Calculated properties

BaPt3Au2 in P6/mmm; r2SCAN; cell volume per atom: 20.3 Å³/atom
orthorhombic RbCa2As5 in Cmc2_1, no. 36; r2SCAN+rVV10; cell volume per atom: 25.7 Å³/atom
rhombohedral CdAlSbTe in R3m, no. 160; r2SCAN+rVV10; cell volume per atom: 31.6 Å³/atom
orthorhombic RbSn3As3 in Pnma, no. 62; HSE06; cell volume per atom: 32.3 Å³/atom
Hg2CdTe3 in Cmc21; r2SCAN+rVV10; cell volume per atom: 34.7 Å³/atom
hexagonal Sc3Ni2In4H in P-6, no. 174; r2SCAN; cell volume per atom: 17.4 Å³/atom
monoclinic Mg2Pd3Au in P2_1/m, no. 11; r2SCAN+rVV10; cell volume per atom: 15.5 Å³/atom
rhombohedral Sr2RhCu in R3m, no. 160; r2SCAN+rVV10; cell volume per atom: 30.6 Å³/atom